1. GaS (space group P63/mmc), started as NiAs type: DFT (LDA) (remark: doubtful: it includes the strain energy of another functional's geometry) relative energy vs. the P-6m2 polymorph 238.9 meV per atom